Within r2SCAN, CsLiIrF6 (P312, trigonal) is found to have a hole mass (in the ab plane) of 41 m_e and a hole mass (along c) of 39 m_e.
Within r2SCAN+rVV10, Ca2BrClF2 (P4mm, tetragonal) is found to have a hole mass (in the ab plane) of 5.1 m_e and a hole mass (along c) of 15 m_e.
Within r2SCAN, Y6MgSn2S14 (P3, trigonal) is found to have a hole mass (in the ab plane) of 1.4 m_e and a hole mass (along c) of 6.5 m_e.
Pb5SnBr12 (C2/m, monoclinic) was studied in r2SCAN+rVV10, where its hole mass (normal to the bc plane) equals 3.0 m_e, its hole mass (along b) equals 3.3 m_e and its hole mass (along c) equals 15 m_e.
aragonite-type europium(II) carbonate was studied in r2SCAN, where its hole mass (along b) equals 27 m_e and its hole mass (along c) equals 28 m_e.
Within r2SCAN+rVV10, ordered Cs0.5Rb0.5YSe2 (P-6m2, hexagonal) is found to have a hole mass (in the ab plane) of 0.62 m_e.
Within r2SCAN+U, Rb2UI5Cl (I4mm) is found to have a hole mass (in the ab plane) of 3.0 m_e and a hole mass (along c) of 2.8 m_e.
Within r2SCAN, La2TiS5 (Pnma, orthorhombic) is found to have a hole mass (along c) of 0.41 m_e, a hole mass (along b) of 0.53 m_e and a hole mass (along a) of 1.6 m_e.